Computed values

DFT-HSE06 gives Os on Pt's site in free-standing monolayer 1T-PtSe2 (remark: such values missed their lab check) an acceptor ionization energy (0/-1) of 1.19 eV, an acceptor level (0/-1) below Ec of 0.79 eV, an ε(0/-1) − E_vac of -4.94 eV, a double acceptor level (-1/-2) above Ev of 2.39 eV, a double acceptor level (-1/-2) below Ec of -0.41 eV and an ε(-1/-2) − E_vac of -3.74 eV.